Simulation summary

formula, space group, system, theory, remark, work function [eV]
Rh4NiSi2 (0001) surface, "R-3m, No. 166", 13.1 Å slab, vdW-DF-C09, -, 4.31
rock-salt neptunium antimonide (001) surface, -, 12.2 Å slab, PBEsol+D3(BJ)-ATM, -, 4.25
ScV2B6 (10-10) surface, "P6/mmm, No. 191", 9.1 Å slab, hybrid DFT (HSE06), -, 5.48
MgZrSb, -, "(100) film, about 11 Å thick (on the ordered crystal's own axes)", DFT (r2SCAN), -, 3.96
Sc3Zn2Ga, P-3m1, "(11-20) surface, 9.3 Å film", hybrid DFT (HSE06), -, 3.95
HfZr2STe5, Cm, "sheet, 1 layer", r²SCAN+rVV10, doubtful, 4.97
Ta5Ru (110) surface, "P4/mmm, No. 123", 9.1 Å slab, DFT (PBEsol), -, 4.70
MgRuGa (110) surface, "I4mm, No. 107", 11.2 Å slab, HSEsol+SOC, -, 4.30